La-substituted polar orthorhombic Hf$_{0.5}$Zr$_{0.5}$O$_2$ with La on 6.25% of cation sites, having compensating vacancies on 1.56% and uncompensated vacancies on 1.56% of its O sites, cell relaxed to zero stress, single Hf$_{15}$Zr$_{15}$La$_2$O$_{62}$ SQS, all units switched together through Pbcm, oxygen penetrating the cation planes by HSE06 on r2SCAN+rVV10 geometries (remark: not checked against measurements; an electronic state is unsure) -> ferroelectric switching energy barrier 160.5 meV per formula unit
transformation of NH$_2$OH plus SiH(SiH$_3$)$_2$(OSiH$_3$) into SiH(ONH$_2$)(SiH$_3$)(OSiH$_3$) plus SiH$_4$ under aqueous conditions, non-ionized species at 1 mol·L⁻¹ in pure water, solvent not modeled explicitly by ωB97M-V/SMD//B3LYP-D4 (remark: checked against only a few measurements) -> Gibbs free energy of reaction at 25 °C -101.6 kJ/mol, Δ$_r$E (electronic) -101.9 kJ/mol
orthorhombic zirconium disilicide (ZrSi$_2$) [No. 63], vacancy-mediated migration of hafnium, on Zr's site, paired with a Zr vacancy, axes c < a < b, rich limits from the pure elements or spontaneous vacancy formation, competing phases ignored by r²SCAN (remark: this method missed its lab check; diffusion in real samples may be far faster) -> Q with thermal equilibrium vacancies (Zr-rich limit) 8.41 eV, Q with thermal equilibrium vacancies (Si-rich limit) 6.83 eV
a-In-Zn-O (cation ratio In:Zn = 1:2), O atom (bonded to 3 In; 3.34 Å from the defect) at an O vacancy holding two H (charge 0; as two H on metals; the missing O was bonded to 2 In and 2 Zn; nearest metals In at 2.1 Å, Zn at 2.2 Å, Zn at 2.4 Å, In at 2.8 Å and Zn at 3.0 Å) by LAK on r2SCAN geometries (remark: such values missed their lab check; a learned potential made the glass; includes a lasting rearrangement of the glass) -> ¹⁷O quadrupolar coupling constant C_Q 4.81 MHz
rutile titanium(IV) oxide, osmium on the titanium site, charge +3, spin 1/2, about D2h symmetry, nucleus: Ti with 6 O at 1.91 to 2.09 Å, 3.64 Å from the atom with the most spin, mean of 4 alike by PBEsol on HSE06 geometries (remark: not checked against measurements; the sign means little, as η is near 1) -> ⁴⁷Ti quadrupolar coupling constant -20.6 MHz
monoclinic HfO2 [P21/c], Ti on Hf's site next to interstitial O, charge -1, spin 1/2, about C1 symmetry, nucleus: O with 2 O at 2.03 to 2.30 Å and 3 Hf at 2.12 to 2.32 Å, part of the defect and with the most spin by HSE06 (remark: this charge is never the stable one) -> isotropic hyperfine parameter a for ¹⁷O -58.2 MHz, uniaxial hyperfine constant b of the oxygen-17 nucleus (A∥ = a + 2b) -95.9 MHz, ¹⁷O quadrupole coupling constant -8.63 MHz, η$_{EFG}$ 0.26, ∫(ρ↑ − ρ↓) dV over the atom's Voronoi cell 0.590 electrons, s-orbital spin population in the atom's PAW sphere 0.011 electrons
entrance complex for the Al(CH$_2$)(CH$_3$)Cl + NH$_3$ abstraction channel of the gas-phase Al(CH$_3$)$_2$Cl + NH$_2$ reaction, calculated as a doublet by ωB97X-D3(BJ) -> ΔS(298 K, 1 bar) relative to separated reactants -128.6 J/(mol K), Al–N bond length (additional bond between the reactants) 1.78 Å, Mayer bond order (MBO) of the additional Al–N bond linking the reactants 1.19, net charge of the first reactant fragment from Hirshfeld population analysis 0.18 e, integrated spin density on the atoms of reactant 1 0.92
(001) surface of hydroxylated monoclinic ZrO$_2$, 7.5 bridging OH groups per nm², following adsorption of 0.9 HCl per nm², 1.07 nm² surface cell by rev-vdW-DF2//r2SCAN+rVV10 -> vacuum-level shift ΔE$_{vac}$ from the unmodified surface, with the slab-interior potential as reference 0.05 eV